We ran r²SCAN on Ba2TlIn (Amm2, no. 38) and found that its nearest neighbours (In–In) is 3.33 Å, its nearest neighbours (Tl–Tl) is 3.45 Å, its nearest neighbours (Ba–In) is 3.48 Å and its nearest neighbours (Ba–Tl) is 3.50 Å.

We ran r²SCAN on ScPt7Si2 (I4/mmm, no. 139) and found that its bulk modulus is 223 GPa.